Calculated properties

With SevenNet-l3i5 (machine-learned potential), we obtain for the CaMgCu (10-10) surface (space group P-62m) (13.0 Å film) a surface formation energy of 0.52 J/m².

Calculations on the Ta2MnFe (1 1 0) surface (space group P4/mmm) (4.3 Å film) with DFT-HSE06 (remark: doubtful: it includes the strain energy of another functional's geometry) yield a surface formation energy of 2.37 J/m².

Calculations on the RhPt2Sn4 (10-11) surface (space group R-3m) (10.9 Å film) with r2SCAN+SOC (remark: doubtful: it includes the strain energy of another functional's geometry) yield a surface formation energy of 0.90 J/m².

With r2SCAN+SOC, we obtain for the AgAl (1 0 0) surface (space group P4/mmm) (10.0 Å film) (remark: doubtful: it includes the strain energy of another functional's geometry) a surface formation energy of 1.02 J/m².

With DFT (LDA), we obtain for the Pb2Sn2SSe3 (1 1 0) surface (space group P4mm) (14.9 Å film) (remark: doubtful: it includes the strain energy of another functional's geometry) a surface formation energy of 0.38 J/m².

Calculations on the (010) surface of PdGaF6 (space group P-1) (7.5 Å film) with DFT-HSE06 (remark: doubtful: it includes the strain energy of another functional's geometry) yield a surface formation energy of 0.44 J/m².

With DFT-PBEsol, we obtain for the Sc4AgZn2Al (10-10) surface (space group R-3m) (6.8 Å film) a surface formation energy of 1.58 J/m².

With PET-MAD-S 1.6 (machine-learned potential), we obtain for the CuSn2 (0 0 1) surface (space group Pnma) (5.9 Å film) a surface formation energy of 0.30 J/m².

With EAM (force field), we obtain for the AgAl8 (1 0 1) surface (space group I4/mmm) (10.9 Å film) a surface formation energy of 1.08 J/m².

Calculations on the (100) surface of MgMnPd6 (space group I4mm) (3.9 Å film) with DFT-r2SCAN (remark: doubtful: it includes the strain energy of another functional's geometry) yield a surface formation energy of 1.64 J/m².

With r2SCAN+D4, we obtain for the Sm-type metallic lithium (0001) surface (5.0 Å film) (remark: doubtful: it includes the strain energy of another functional's geometry) a surface formation energy of 0.53 J/m².

With HISS, we obtain for the Ca3Pd4Sn2 (0 1 0) surface (space group C2/m) (9.0 Å film) (remark: doubtful: it includes the strain energy of another functional's geometry) a surface formation energy of 1.03 J/m².